Computed values

film of tantalum carbide (100) on Mg₃Nb₆O₁₁(011̄2)
functional: r²SCAN+rVV10 with HSE06 band edges
remark: this method failed a lab check: a barrier's change between two metals on one substrate
Schottky barrier height for electrons: 0.50 eV
Schottky barrier height for holes: 0.69 eV

amorphous alumina covered by crystalline Ru₃Sc, interfacial oxygen 2 nm⁻²
functional: r²SCAN with HSE06 band edges
remark: a learned potential made the glass; doubtful
Schottky barrier height for holes: 4.40 eV